Calculated properties

Formula, Case, Theory, Remark, Bismuth–carbon distance for the 4 closest carbon neighbors [Å], Bi–C bond-stretching force constant (4 nearest C neighbours) [eV/Å²]
diamond (carbon), "substitutional bismuth impurity (Bi(C)), charge state +1", PBEsol, "from a small supercell, whose images affect the defect strongly", 1.92, 33.2